Simulation summary

| Compound | Symmetry | Method | Remark | Top optical phonon [cm⁻¹] |
|---|---|---|---|---|
| trigonal SnPtTe3S | P3m1 | HSE06+D3(BJ) | without LO-TO splitting | 251 |
| In2Al5P3As4 | R3m | r2SCAN meta-GGA | without LO-TO splitting | 456 |
| trigonal V3Hf3C2N4 | P3m1 | MACE-MPA-0 (machine-learned potential) | without LO-TO splitting | 554 |
| tetragonal AlGa2As3 | I-4m2 | r2SCAN meta-GGA | without LO-TO splitting | 381 |